Simulation summary

hydroxylated α-cristobalite SiO₂(101) (single silanols, 4.9 OH/nm²), band of the Si-O stretch of OH bonded to Si and Zr (one mode per cell) at the reacting site before the step Zr-O-H* + Hf(NMe2)4 → Zr-O-Hf(NMe2)3* + HNMe2 (earlier: ZrCl4 binds at O-H and loses Cl as HCl, then H2O replaces the grafted group's Cl with OH, releasing HCl (three times)), 1.6 nm² cell by r2SCAN+rVV10 (remark: not checked against measurements) -> IR intensity per cell with the field normal to the surface 40 km/mol